1. rhombohedral AgCu [R-3m]: DFT (PBEsol) lowest optical phonon at the zone centre (negative if imaginary) 101.3 cm⁻¹, resistivity from phonons at 300 K (in the basal plane) 2.407 μΩ cm, resistivity from phonons at 300 K (along c) 2.721 μΩ cm, electron-phonon coupling constant λ 0.177, electrons' mean free path at 300 K 31.76 nm
2. triclinic ordered LuI0.5Cl0.5Br2 [P1]: PET-OMat-S+D3(BJ) (machine-learned potential) lowest optical phonon at the zone centre (negative if imaginary) 40.51 cm⁻¹
3. cubic calcium indate [Fd-3m]: DFT (PBEsol) lowest optical phonon at the zone centre (negative if imaginary) 90.26 cm⁻¹, mean electronic relative permittivity 4.074, long-wavelength refractive index (mean over directions) 2.018, birefringence (extraordinary less ordinary index) 0.000
4. orthorhombic ordered Hg0.4Zn0.6S0.4Te0.6 [Imm2], -1% uniaxial strain along [100]: Stillinger-Weber (force field) lowest optical phonon at the zone centre (negative if imaginary) 37.31 cm⁻¹